DFT results

We ran r²SCAN on O1 Sc2 Ti1 (P63/mmc, #194) (-1% (0001) biaxial strain) and found that its DOS near EF (about ±0.2 eV) is 0.802 states/eV per atom, its strain energy per atom is 2.971 meV/atom and its average in-plane stress (tensile positive) is -2.800 GPa.

We ran vdW-DF on Nb3 Ta4 W1 (P4/mmm, #123) (+1.6% [100] uniaxial strain) and found that its DOS near EF (about ±0.2 eV) is 1.271 states/eV per atom.

When InAl2 (P-3m1) (-3% biaxial strain in the (0001) plane, other dimensions held) is calculated with WC, the DOS near EF (about ±0.2 eV) is 0.406 states/eV per atom, the average electron speed at the Fermi level is 12.84 10⁵ m/s, the strain energy per atom is 17.73 meV/atom and the average in-plane stress (tensile positive) is -5.449 GPa.

We ran vdW-DF2 on S4 Te2 Zr3 (P3m1, #156) (pressurized to 6 GPa) and found that its DOS near EF (about ±0.2 eV) is 0.267 states/eV per atom.

When Cu2 La1 Lu1 O5 (Cm, #8) (ε = +3.6% along [010], all other strain components zero) is calculated with GGA-PBEsol, the DOS near EF (about ±0.2 eV) is 0.309 states/eV per atom, the strain energy per atom is 11.90 meV/atom and the uniaxial stress (tension positive) is 8.374 GPa.

When Cu1 Eu1 (P63/mmc, #194) is calculated with optPBE-vdW, the DOS near EF (about ±0.2 eV) is 1.581 states/eV per atom, the spin polarization P close to the Fermi level is 68.40 % and the highest spin moment of any atom is 6.647 Bohr magnetons.

We ran OFR2 on Bi2 Ga1 In1 (Pmm2, #25) and found that its DOS near EF (about ±0.2 eV) is 0.447 states/eV per atom and its average electron speed at the Fermi level is 9.508 10⁵ m/s.

When S1 Se5 Si4 (C2/m, #12) is calculated with r²SCAN-L, the DOS near EF (about ±0.2 eV) is 0.248 states/eV per atom.

When Ni1 Ru7 (Pmmm, #47) is calculated with HSE12s, the DOS near EF (about ±0.2 eV) is 0.796 states/eV per atom.

We ran r²SCAN on Al2 As2 N1 Sb1 (Imm2, #44) and found that its DOS near EF (about ±0.2 eV) is 0.284 states/eV per atom.

When Ta (Im-3m, #229) (strained +2.25% in shear between [001] and [110]) is calculated with r²SCAN+rVV10, the DOS near EF (about ±0.2 eV) is 1.283 states/eV per atom, the average electron speed at the Fermi level is 6.109 10⁵ m/s, the strain energy per atom is 2.036 meV/atom and the σ_shear is 1.606 GPa.

We ran HSE on Cu8 Li1 (I4/mmm, #139) and found that its DOS near EF (about ±0.2 eV) is 0.241 states/eV per atom.

When Co1 Pt2 (I4/mmm, #139) is calculated with GGA-PBEsol, the DOS near EF (about ±0.2 eV) is 0.960 states/eV per atom, the average electron speed at the Fermi level is 4.220 10⁵ m/s, the spin polarization P close to the Fermi level is -46.92 % and the highest spin moment of any atom is 1.948 Bohr magnetons.

When Al1 Sb5 Y4 (I4/m, #87) is calculated with mBEEF, the DOS near EF (about ±0.2 eV) is 0.270 states/eV per atom.

We ran r²SCAN on Ge1 Si3 Sn6 (R3m, #160) (-1.5% (0001) biaxial strain) (remark: doubtful: the k-mesh, or the interpolation on it, may be too coarse) and found that its DOS near EF (about ±0.2 eV) is 0.120 states/eV per atom.

When Cu1 Pd2 Sn4 (R-3m, #166) is calculated with WC, the DOS near EF (about ±0.2 eV) is 0.376 states/eV per atom.